DFT results

Within transition-state theory on optB88-vdW//r²SCAN+rVV10, the reaction O-[C4H12NSi]* + Ru(acac)3 → O-Ru(acac)2* + [C4H12NSi]acac (Ru(acac)3 = tris(acetylacetonato)ruthenium) at a full inhibitor layer of bis(dimethylamino)dimethylsilane (bound by SiMe2(NMe2)2 + H* → SiC4H12N* + C2H7N; 2.1 per nm²) on amorphous SiO2 with 4.1 OH per nm² (1.45 nm² cell, gas at 10 Pa) (remark: not checked against measurements; a higher saddle may lie on the way; crowded by its periodic images; one patch of a glass that a learned potential made; the slab has a lower form; with estimated vibrations) is found to have a log10 of the rate constant of the reaction from the adsorbed state in s⁻¹ (250 °C) of -25.5.